DFT results

* IrCl(CO)3 + Si2H6 → Ir(SiH3)2Cl(CO)3 (gas phase, oxidative addition): ωB97M-V//ωB97X-D3(BJ) Eckart tunneling factor at the highest transition state (100 °C) 1, Eckart tunneling factor at the highest transition state (200 °C) 1, Eckart tunneling factor at the highest transition state (300 °C) 1, Eckart tunneling factor at the highest transition state (400 °C) 1
* the gas-phase reaction CH3CH2OH + SiCl(OSiH3)3 → HCl + Si(OSiH3)3(OCH2CH3), second reactant: a molecular model of a chloride; surface modeled: silica: ωB97M-V//ωB97X-D3(BJ) Eckart tunneling factor at the highest transition state (100 °C) 1, Eckart tunneling factor at the highest transition state (200 °C) 1, Eckart tunneling factor at the highest transition state (300 °C) 1, Eckart tunneling factor at the highest transition state (400 °C) 1
* the gas-phase ligand exchange WF6 + Al(N(CH3)2)3 → W(N(CH3)2)F5 + Al(N(CH3)2)2F: ωB97M-V//ωB97X-D3(BJ) Eckart tunneling factor at the highest transition state (100 °C) 1, Eckart tunneling factor at the highest transition state (200 °C) 1, Eckart tunneling factor at the highest transition state (300 °C) 1, Eckart tunneling factor at the highest transition state (400 °C) 1
* homogeneous gas-phase silylation step SiH2Cl2 + Si2H6 → SiH3SiH2Cl + SiH3Cl: ωB97M-V//ωB97X-D3(BJ) Eckart tunneling factor at the highest transition state (100 °C) 1, Eckart tunneling factor at the highest transition state (200 °C) 1, Eckart tunneling factor at the highest transition state (300 °C) 1, Eckart tunneling factor at the highest transition state (400 °C) 1
* gas-phase abstraction from Al(CH3)2Cl by CH3 to form Al(CH3)2 and CH3Cl: ωB97M-V//ωB97X-D3(BJ) Eckart tunneling factor at the highest transition state (100 °C) 1, Eckart tunneling factor at the highest transition state (200 °C) 1, Eckart tunneling factor at the highest transition state (300 °C) 1, Eckart tunneling factor at the highest transition state (400 °C) 1
* gas-phase reaction MoOCl4 + Si(CH3)(OSiH3)3 → MoO(CH3)Cl3 + SiCl(OSiH3)3, second reactant: a molecular model of a methyl; surface modeled: a low-k organosilicate: ωB97M-V//ωB97X-D3(BJ) Eckart tunneling factor at the highest transition state (100 °C) 1, Eckart tunneling factor at the highest transition state (200 °C) 1, Eckart tunneling factor at the highest transition state (300 °C) 1, Eckart tunneling factor at the highest transition state (400 °C) 1
* gas-phase reaction Mo(cyclo[CH2CHCHCHCHCHCH])(CO)2 + Si(OH)2(OSiH3)2 → MoH(cyclo[CH2CHCHCHCHCHCH])(OSi(OH)(OSiH3)2)(CO)2, second reactant: a molecular model of a geminal silanol; surface modeled: silica: ωB97M-V//ωB97X-D3(BJ) Eckart tunneling factor at the highest transition state (100 °C) 1, Eckart tunneling factor at the highest transition state (200 °C) 1, Eckart tunneling factor at the highest transition state (300 °C) 1, Eckart tunneling factor at the highest transition state (400 °C) 1
* metathesis reaction MoF6 + Al(CH3)2Cl → MoClF5 + Al(CH3)2F in the gas phase: ωB97M-V//ωB97X-D3(BJ) Eckart tunneling factor at the highest transition state (100 °C) 1, Eckart tunneling factor at the highest transition state (200 °C) 1, Eckart tunneling factor at the highest transition state (300 °C) 1, Eckart tunneling factor at the highest transition state (400 °C) 1
* the gas-phase protolysis Ru(CH3)Cp(CO)2 + N2H4 → Ru(NH2NH)Cp(CO)2 + CH4: ωB97M-V//ωB97X-D3(BJ) Eckart tunneling factor at the highest transition state (100 °C) 7, Eckart tunneling factor at the highest transition state (200 °C) 2.8, Eckart tunneling factor at the highest transition state (300 °C) 1.9, Eckart tunneling factor at the highest transition state (400 °C) 1.6
* addition reaction MoOF4 + SiH4 → Mo(SiH3)(OH)F4 in the gas phase: ωB97M-V//ωB97X-D3(BJ) Eckart tunneling factor at the highest transition state (100 °C) 5.4, Eckart tunneling factor at the highest transition state (200 °C) 2.5, Eckart tunneling factor at the highest transition state (300 °C) 1.8, Eckart tunneling factor at the highest transition state (400 °C) 1.5
* the gas-phase silylation MoF6 + Si2H6 → Mo(SiH3)F5 + SiH3F: ωB97M-V//ωB97X-D3(BJ) Eckart tunneling factor at the highest transition state (100 °C) 1, Eckart tunneling factor at the highest transition state (200 °C) 1, Eckart tunneling factor at the highest transition state (300 °C) 1, Eckart tunneling factor at the highest transition state (400 °C) 1
* gas-phase oxidative addition Rh(acac)(cod) + HCl → RhH(acac)(cod)Cl, acac: acetylacetonate, cod: 1,5-cyclooctadiene: ωB97M-V//ωB97X-D3(BJ) Eckart tunneling factor at the highest transition state (100 °C) 1.3, Eckart tunneling factor at the highest transition state (200 °C) 1.2, Eckart tunneling factor at the highest transition state (300 °C) 1.1, Eckart tunneling factor at the highest transition state (400 °C) 1.1
* metathesis reaction MoO2F2 + AlH(CH3)2 → MoH(O)2F + Al(CH3)2F in the gas phase: ωB97M-V//ωB97X-D3(BJ) Eckart tunneling factor at the highest transition state (100 °C) 1, Eckart tunneling factor at the highest transition state (200 °C) 1, Eckart tunneling factor at the highest transition state (300 °C) 1, Eckart tunneling factor at the highest transition state (400 °C) 1
* gas-phase abstraction Ir(EtCp)(cod) + CH3 → Ir(cyclo[C(CH2CH2)CHCHCHCH])(cod) + CH4, cod: 1,5-cyclooctadiene: ωB97M-V//ωB97X-D3(BJ) Eckart tunneling factor at the highest transition state (100 °C) 15, Eckart tunneling factor at the highest transition state (200 °C) 4.6, Eckart tunneling factor at the highest transition state (300 °C) 2.7, Eckart tunneling factor at the highest transition state (400 °C) 2.1
* gas-phase reaction between SiH2Cl2 and SiF2 yielding the insertion product SiHCl2SiHF2: ωB97M-V//ωB97X-D3(BJ) Eckart tunneling factor at the highest transition state (100 °C) 1.1, Eckart tunneling factor at the highest transition state (200 °C) 1.1, Eckart tunneling factor at the highest transition state (300 °C) 1, Eckart tunneling factor at the highest transition state (400 °C) 1
* the gas-phase protolysis MoF6 + H2O2 → Mo(OOH)F5 + HF: ωB97M-V//ωB97X-D3(BJ) Eckart tunneling factor at the highest transition state (100 °C) 1.1, Eckart tunneling factor at the highest transition state (200 °C) 1.1, Eckart tunneling factor at the highest transition state (300 °C) 1, Eckart tunneling factor at the highest transition state (400 °C) 1
* the gas-phase silylation AlH(CH3)2 + SiH4 → AlH(SiH3)(CH3) + CH4: ωB97M-V//ωB97X-D3(BJ) Eckart tunneling factor at the highest transition state (100 °C) 4.9, Eckart tunneling factor at the highest transition state (200 °C) 2.4, Eckart tunneling factor at the highest transition state (300 °C) 1.8, Eckart tunneling factor at the highest transition state (400 °C) 1.5
* gas-phase reaction MoH2Cp2 + Si(O)(OSiH3)2 → MoH(OSiH(OSiH3)2)Cp2, second reactant: a molecular model of a silanone, which is an Si=O; surface modeled: silica: ωB97M-V//ωB97X-D3(BJ) Eckart tunneling factor at the highest transition state (100 °C) 1, Eckart tunneling factor at the highest transition state (200 °C) 1, Eckart tunneling factor at the highest transition state (300 °C) 1, Eckart tunneling factor at the highest transition state (400 °C) 1
* metathesis reaction ReF6 + Al(CH3)3 → Re(CH3)F5 + Al(CH3)2F in the gas phase: ωB97M-V//ωB97X-D3(BJ) Eckart tunneling factor at the highest transition state (100 °C) 1, Eckart tunneling factor at the highest transition state (200 °C) 1, Eckart tunneling factor at the highest transition state (300 °C) 1, Eckart tunneling factor at the highest transition state (400 °C) 1
* metathesis reaction WF6 + AlH(CH3)2 → WHF5 + Al(CH3)2F in the gas phase: ωB97M-V//ωB97X-D3(BJ) Eckart tunneling factor at the highest transition state (100 °C) 1, Eckart tunneling factor at the highest transition state (200 °C) 1, Eckart tunneling factor at the highest transition state (300 °C) 1, Eckart tunneling factor at the highest transition state (400 °C) 1
* gas-phase reaction MoH2Cp2 + SiCl(OSiH3)3 → MoH2CpCl + Si(OSiH3)3(cyclo[CHCHCHCHCH]), second reactant: a molecular model of a chloride; surface modeled: silica: ωB97M-V//ωB97X-D3(BJ) Eckart tunneling factor at the highest transition state (100 °C) 1, Eckart tunneling factor at the highest transition state (200 °C) 1, Eckart tunneling factor at the highest transition state (300 °C) 1, Eckart tunneling factor at the highest transition state (400 °C) 1
* homogeneous gas-phase silylation step Al(CH3)2Cl + SiHCl3 → Al(SiCl3)(CH3)Cl + CH4: ωB97M-V//ωB97X-D3(BJ) Eckart tunneling factor at the highest transition state (100 °C) 4.4, Eckart tunneling factor at the highest transition state (200 °C) 2.3, Eckart tunneling factor at the highest transition state (300 °C) 1.7, Eckart tunneling factor at the highest transition state (400 °C) 1.5
* protolytic elimination of CH4 from B(CH3)3 + HCOOH to form B(CH3)2(OCHO) in the gas phase: ωB97M-V//ωB97X-D3(BJ) Eckart tunneling factor at the highest transition state (100 °C) 2.9, Eckart tunneling factor at the highest transition state (200 °C) 1.9, Eckart tunneling factor at the highest transition state (300 °C) 1.5, Eckart tunneling factor at the highest transition state (400 °C) 1.4
* gas-phase abstraction Ir(MeCp)(cod) + CH3 → Ir(cyclo[CH2CH2CHCHCH2CHCHCH])(MeCp) + CH4, cod: 1,5-cyclooctadiene: ωB97M-V//ωB97X-D3(BJ) Eckart tunneling factor at the highest transition state (100 °C) 6.2, Eckart tunneling factor at the highest transition state (200 °C) 2.9, Eckart tunneling factor at the highest transition state (300 °C) 2.1, Eckart tunneling factor at the highest transition state (400 °C) 1.7